L10 NiCu, Ag substitutional on Ni (AgNi), on 1 of 16 sublattice sites by SevenNet-l3i5 (machine-learned potential) -> substitution energy E_sub 0.35 eV
rhombohedral Ag3NO3Se [R3c], I substitutional on Se (ISe), on 1 of 4 sublattice sites by PBEsol -> substitution energy E_sub 2.00 eV
ScSe [P63/mmc], I substituting for Se (site 1 of 2), 1 in 16 by HSE06 -> substitution energy E_sub 2.98 eV
Rb2LiAsO4 [Cmc21], N substituting for O (site 3 of 3), 1 in 24 by optB88-vdW (remark: doubtful: it includes the strain energy of another functional's geometry) -> substitution energy E_sub 4.65 eV
tetragonal Pd-In-Sn compound Pd12In3Sn [P4/mmm], Hg substitutional on In (HgIn) (site 1 of 2), on 1 of 6 sublattice sites by r2SCAN+SOC (remark: doubtful: it includes the strain energy of another functional's geometry) -> substitution energy E_sub 1.24 eV
orthorhombic barium tungsten oxide (Ba2WO5) [Pnma], Mn substitutional on W (MnW), on 1 of 4 sublattice sites by PBEsol -> substitution energy E_sub 4.93 eV
ZrNbCN [P3m1], Pb substituting for Zr (site 3 of 3), 1 in 12 by r2SCAN+rVV10 -> substitution energy E_sub 6.77 eV
orthorhombic Ba-Ir-In compound BaIrIn4 [Pmma], Hg substitutional on In (HgIn) (next to 2 Ir), on 1 of 16 sublattice sites by HSE06 -> substitution energy E_sub 0.63 eV
trigonal Sn3GeSSe7 [P3m1], As substitutional on Se (AsSe) (site 6 of 7), on 1 of 21 sublattice sites by HSE06+D3(BJ) (remark: doubtful: it includes the strain energy of another functional's geometry) -> substitution energy E_sub 1.97 eV
cubic Fe-Ir compound FeIr3 [Pm-3m], Bi substitutional on Fe (BiFe), on 1 of 8 sublattice sites by HSE06 (remark: doubtful: it includes the strain energy of another functional's geometry) -> substitution energy E_sub 1.32 eV
hexagonal Pt-Ag compound Pt3Ag [P-6m2], Au substitutional on Ag (AuAg), on 1 of 9 sublattice sites by HSE06 -> substitution energy E_sub 0.12 eV
triclinic Cd4Hg3SeTe6 [P1], As substitutional on Te (AsTe) (site 3 of 6), on 1 of 12 sublattice sites by r2SCAN+SOC -> substitution energy E_sub 1.22 eV
triclinic barium strontium indium arsenide (Ba2SrIn2As4) [P-1], Sb substitutional on As (SbAs) (3-fold site), on 1 of 16 sublattice sites by HSE06 -> substitution energy E_sub 0.32 eV
Ta2GaC MAX phase [P63/mmc], Sc substitutional on Ta (ScTa), on 1 of 16 sublattice sites by PET-OMat-S (machine-learned potential) -> substitution energy E_sub -0.62 eV
Rb2Ag2ZrSe2Te2 [C2], Ba substituting for Rb, 1 in 8 by MACE-MPA-0 (machine-learned potential) -> substitution energy E_sub -1.13 eV
monoclinic CaH2PbO2Br2 [Cm], Te substitutional on Br (TeBr) (site 2 of 2), on 1 of 8 sublattice sites by PBEsol -> substitution energy E_sub 2.92 eV
1T-HfTe2, Sn substitutional on Hf (SnHf), on 1 of 9 sublattice sites by HSE06+D3(BJ) -> substitution energy E_sub 3.06 eV
monoclinic In2Ga3P3As2 [Cm], Cd substitutional on Ga (CdGa) (site 2 of 3), on 1 of 9 sublattice sites by LDA (remark: doubtful: it includes the strain energy of another functional's geometry) -> substitution energy E_sub 0.89 eV
tetragonal Zr-Mn-Pd compound ZrMn2Pd9 [P4/mmm], Zn substitutional on Pd (ZnPd) (site 4 of 4), on 1 of 18 sublattice sites by PET-OMat-S (machine-learned potential) -> substitution energy E_sub -0.32 eV
cubic Laves phase NbCr2, Au substitutional on Nb (AuNb), on 1 of 8 sublattice sites by HSE06 (remark: doubtful: it includes the strain energy of another functional's geometry) -> substitution energy E_sub 0.61 eV
hexagonal Yb-Hg compound YbHg2 [P6/mmm], La substitutional on Yb (LaYb), on 1 of 12 sublattice sites by vdW-DF2 -> substitution energy E_sub 0.03 eV
monoclinic Cd7ZnSe5Te3 [Pm], As substitutional on Se (AsSe) (site 2 of 5), on 1 of 10 sublattice sites by MACE-MPA-0 (machine-learned potential) -> substitution energy E_sub 1.21 eV
monoclinic magnesium cadmium zinc sulfide (Mg2Cd3Zn3S8) [Pm], Be substitutional on Mg (BeMg) (site 2 of 2), on 1 of 4 sublattice sites by HSE06 (remark: doubtful: it includes the strain energy of another functional's geometry) -> substitution energy E_sub 1.26 eV
cubic magnesium zirconium fluoride (MgZrF6) [Fm-3m], Bi substitutional on Zr (BiZr), on 1 of 4 sublattice sites by AM05 (remark: doubtful: it includes the strain energy of another functional's geometry) -> substitution energy E_sub 9.12 eV